A Ga atom (bonded to 4 O at 1.79 to 1.91 Å) in amorphous oxide of In and Ga in the atomic ratio 1:5 (melt-quench model no. 8, without defects) was studied in HSE06 on r2SCAN geometries (remark: such values missed their lab check; a learned potential made the glass), where its gallium-71 quadrupolar coupling C_Q equals -21.4 MHz. A Ga atom (neighbours O at 1.81, 1.82 and 1.90 Å; H at 1.62 Å; nearest metal Ga at 3.15 Å; 1.62 Å from the defect) at an O vacancy holding one H (charge +1; as H on metal; the missing O was bonded to 2 In and 1 Ga; nearest metals Ga at 1.7 Å, In at 2.1 Å, In at 2.3 Å, Ga at 3.4 Å and Ga at 3.5 Å) in amorphous In-Ga oxide (In:Ga = 1:2) was studied in HSE06 on r2SCAN geometries (remark: such values missed their lab check; a learned potential made the glass), where its gallium-71 quadrupolar coupling C_Q equals 14.8 MHz and its asymmetry parameter of the nuclear quadrupole interaction equals 0.88. Within LAK on r2SCAN geometries, a Ga atom (neighbours O at 1.84, 1.85 and 1.89 Å; H at 1.55 Å; nearest metal Ga at 3.00 Å; 1.55 Å from the defect) at an O vacancy holding two H (charge 0; as two H on metals; the missing O was bonded to 1 In and 2 Ga; nearest metals In at 1.9 Å, Ga at 2.0 Å, Ga at 2.5 Å, Ga at 3.2 Å and Ga at 3.6 Å) in amorphous In-Ga-Zn oxide (In:Ga:Zn = 2:3:1) (remark: such values missed their lab check; a learned potential made the glass; includes a lasting rearrangement of the glass) is found to have a gallium-71 quadrupolar coupling C_Q of -19.0 MHz and an asymmetry parameter of the nuclear quadrupole interaction of 0.27. Within DFT (r2SCAN), a Ga atom (bonded to 5 O at 1.86 to 2.09 Å) in non-crystalline In–Ga–Zn oxide with [In]:[Ga]:[Zn] = 1:4:1 (melt-quench model no. 7, without defects) (remark: such values missed their lab check; a learned potential made the glass) is found to have a gallium-71 quadrupolar coupling C_Q of -9.9 MHz and an asymmetry parameter of the nuclear quadrupole interaction of 0.32. Within DFT (r2SCAN), a Ga atom (bonded to 5 O at 1.87 to 2.09 Å) in amorphous Ga2O3 (a-Ga2O3) (melt-quench model no. 5, without defects) (remark: such values missed their lab check; a learned potential made the glass) is found to have a gallium-71 quadrupolar coupling C_Q of -13.9 MHz and an asymmetry parameter of the nuclear quadrupole interaction of 0.80. A Ga atom (bonded to 4 O at 1.81 to 1.87 Å) in amorphous oxide of Ga and Zn in the atomic ratio 5:1 (melt-quench model no. 8, without defects) was studied in DFT (r2SCAN) (remark: such values missed their lab check; a learned potential made the glass), where its gallium-71 quadrupolar coupling C_Q equals 12.1 MHz and its asymmetry parameter of the nuclear quadrupole interaction equals 0.71. A Ga atom (bonded to 4 O; 3.61 Å from the defect) at interstitial H (charge -1; as H on metal; nearest metals Ga at 1.7 Å, Zn at 1.7 Å, Zn at 2.7 Å, Ga at 3.3 Å and Ga at 3.3 Å) in amorphous InGaZnO4 was studied in HSE06 on r2SCAN geometries (remark: such values missed their lab check; a learned potential made the glass; usually not the lowest form at this charge; includes a lasting rearrangement of the glass), where its gallium-71 quadrupolar coupling C_Q equals 25.8 MHz. Within DFT (r2SCAN), a Ga atom (neighbours O at 1.83, 1.88 and 1.90 Å; H at 1.56 Å; nearest metal Zn at 3.03 Å; 1.56 Å from the defect) at interstitial H (charge -1; as H on metal; nearest metals Ga at 1.6 Å, Zn at 2.1 Å, Ga at 2.9 Å, Zn at 3.0 Å and Zn at 3.3 Å) in amorphous oxide of Ga and Zn in the atomic ratio 1:1 (remark: such values missed their lab check; a learned potential made the glass; usually not the lowest form at this charge) is found to have a gallium-71 quadrupolar coupling C_Q of -20.8 MHz and an asymmetry parameter of the nuclear quadrupole interaction of 0.38. Within HSE06 on r2SCAN geometries, a Ga atom (bonded to 4 O; 3.67 Å from the defect) at an O vacancy holding one H (charge -1; as H on metal; the missing O was bonded to 3 Ga; nearest metals Ga at 1.5 Å, Ga at 1.9 Å, Ga at 2.0 Å, Zn at 2.5 Å and Zn at 3.4 Å) in amorphous oxide of Ga and Zn in the atomic ratio 1:2 (remark: such values missed their lab check; a learned potential made the glass; it may ionize in a larger cell; metals trap two of the electrons, and in HSE06 such forms are almost never as stable as charge +1; the sign means little, as η is near 1) is found to have a gallium-71 quadrupolar coupling C_Q of -8.3 MHz. A Ga atom (bonded to 4 O at 1.82 to 1.86 Å) in amorphous Ga-Zn oxide (Ga:Zn = 2:1) (defect-free, quenched sample 6) was studied in HSE06 on r2SCAN geometries (remark: such values missed their lab check; a learned potential made the glass; the sign means little, as η is near 1), where its gallium-71 quadrupolar coupling C_Q equals 13.1 MHz. Within HSE06 on r2SCAN geometries, a Ga atom (bonded to 4 O; 2.61 Å from the defect) at an O vacancy (charge +2; the missing O was bonded to 3 In and 1 Ga; nearest metals In at 2.2 Å, In at 2.3 Å, In at 2.5 Å, Ga at 2.6 Å and Ga at 3.1 Å) in non-crystalline In–Ga–Zn oxide with [In]:[Ga]:[Zn] = 2:1:3 (remark: such values missed their lab check; a learned potential made the glass) is found to have a gallium-71 quadrupolar coupling C_Q of -12.4 MHz. A Ga atom (bonded to 4 O; 3.53 Å from the defect) at an O vacancy (charge +2; the missing O was bonded to 1 In, 2 Ga and 1 Zn; nearest metals In at 2.3 Å, Ga at 2.3 Å, Ga at 2.4 Å, Zn at 2.9 Å and Ga at 3.0 Å) in amorphous In-Ga-Zn oxide (In:Ga:Zn = 3:2:1) was studied in HSE06 on r2SCAN geometries (remark: such values missed their lab check; a learned potential made the glass), where its gallium-71 quadrupolar coupling C_Q equals 12.1 MHz. A Ga atom (bonded to 6 O; 3.74 Å from the defect) at an O vacancy with one H 3.2 Å away (charge -1; as H on metal; the missing O was bonded to 3 In and 1 Ga; the metals nearest to the vacant site are Ga at 1.7 Å, In at 1.8 Å, In at 2.5 Å, Ga at 3.6 Å and Ga at 3.7 Å) in amorphous oxide of In and Ga in the atomic ratio 1:1 was studied in DFT (r2SCAN) (remark: such values missed their lab check; a learned potential made the glass; metals trap two of the electrons, and in HSE06 such forms are almost never as stable as charge +1), where its gallium-71 quadrupolar coupling C_Q equals -14.6 MHz and its asymmetry parameter of the nuclear quadrupole interaction equals 0.46. A Ga atom (bonded to 4 O; 3.90 Å from the defect) at an O vacancy holding one H (charge +1; as H on metal; the missing O was bonded to 1 In and 2 Ga; nearest metals Ga at 1.8 Å, Ga at 2.2 Å, In at 3.3 Å, In at 3.4 Å and Ga at 3.5 Å) in non-crystalline In–Ga–Zn oxide with [In]:[Ga]:[Zn] = 1:2:1 was studied in HSE06 on r2SCAN geometries (remark: such values missed their lab check; a learned potential made the glass), where its gallium-71 quadrupolar coupling C_Q equals 16.5 MHz.